Simulation summary

Task: estimate the WC result for SnCu [R$\bar{3}$m, #166].
Answer: density of electronic states g(E) within roughly 0.2 eV on either side of the Fermi level 0.367 states/eV per atom